Task: estimate the r2SCAN+U+rVV10 result for CoC8O4F4·4H2O (P-1, No. 2).
Answer: magnetic moment 0.10 μB/atom

Task: estimate the DFT-r2SCAN result for Ag(AsF6)F (Imma).
Answer: magnetic moment 0.00 μB/atom

Q: What does DFT-r2SCAN give for Cs2F12LaMg3 (R-3m, No. 166)?
A: The magnetic moment is 0.06 μB/atom.

Task: estimate the DFT-r2SCAN result for BiNpO2Pu (Cmcm, No. 63).
Answer: magnetic moment 1.72 μB/atom